Simulation summary

formula & space group & system & method & remark & result & experimental value \\
\hline
Ba$_{2}$IrPtSe$_{6}$ & Fm$\bar{3}$m & - & GGA-PBEsol & - & energy of formation -0.66 eV/atom & - \\
Fe$_{6}$Cu$_{3}$PdNi$_{2}$ & P4/mmm & -1.5% biaxial strain in the (001) plane & GGA-PBEsol & - & net moment 1.43 μB/atom & - \\
ZnWSe4 & P2/c & - & GGA-PBEsol & without LO-TO splitting & top optical phonon 267 cm-1 & - \\
Ge2Se3 & R-3 & - & HSE06 & - & calculated band gap 0.00 eV & Ge2Se3 (amorphous): optical gap = 1.8 eV \\